Formula & Symmetry & Functional & Calculated band gap [eV] \\
\hline
PdAg$_2$Br$_3$Cl$_3$ & P31m, no. 157 & DFT-HSE06 & 0.80 \\
AlBaBO$_4$ & P3c1, no. 158 & G0W0 with spin-orbit coupling & 7.27 \\
AlGaPoTe$_4$ & I$\bar{4}$, no. 82 & HSE06 with spin-orbit coupling & 1.45 \\
W$_2$Cs$_3$I$_9$ & R3m, no. 160 & r2SCAN+rVV10 & 1.63 \\